Computed values

crystal	symmetry	system	method	average nearest-neighbor distance [Å]	d_avg (V site to first-shell neighbours) [Å]
Ti3V3Al2C4	No. 164	same cell size and shape as Ti3Ta3Al2C4	DFT (r2SCAN)	2.226	2.106